Simulation summary

formula; space group; system; method; result
TiAuAl; P63/mmc; -; r2SCAN; "smallest principal value of ħω_p 1.75 eV; ⟨ε2^inter⟩ (λ = 800–2500 nm) 31.9"
Th2RhAu; P21/m, No. 11; wavelength: 633, thickness: 10; r2SCAN; "smallest principal value of ħω_p 3.92 eV; ωp,mid/ωp,max (principal values) 0.97; R(633 nm) 57 %; plasmonic figure of merit −ε′/ε″ at 633 nm 0.28; CIE L* 77; CIELAB a* 2"
Pb3Zn4S4; P3m1, No. 156; wavelength: 555, thickness: 200; PBEsol; "smallest principal value of ħω_p 0.14 eV; ωp,mid/ωp,max (principal values) 1; R(555 nm) 45 %; plasmonic figure of merit −ε′/ε″ at 555 nm 0.00; CIE L* 73; CIELAB a* 1"
LuScPd2; Fm-3m, No. 225; wavelength: 633, thickness: 10; PBEsol; "smallest principal value of ħω_p 6.43 eV; R(633 nm) 59 %; plasmonic figure of merit −ε′/ε″ at 633 nm 0.79; CIE L* 74; CIELAB a* 3; CIELAB b* 20"
Sr2PdSiC6; R3m; wavelength: 800, thickness: 10; PBEsol; "smallest principal value of ħω_p 1.07 eV; R(800 nm) 64 %; plasmonic figure of merit −ε′/ε″ at 800 nm 0.97; CIE L* 78; CIELAB a* 1; CIELAB b* 22"
Li3Cu2S3; R-3m, No. 166; -; r2SCAN; "smallest principal value of ħω_p 1.06 eV; flat-surface solar absorptance 65 %; ωp,mid/ωp,max (principal values) 1"
Mg2Pd5Ga3; R-3m, No. 166; wavelength: 633, thickness: 10; PBEsol; "smallest principal value of ħω_p 6.48 eV; ωp,mid/ωp,max (principal values) 1"
Nb6PdAu; Pm-3, No. 200; wavelength: 633, thickness: 10; r2SCAN; "smallest principal value of ħω_p 3.48 eV; R(633 nm) 65 %; plasmonic figure of merit −ε′/ε″ at 633 nm 0.21; CIE L* 85; CIELAB a* 0.00; CIELAB b* -1"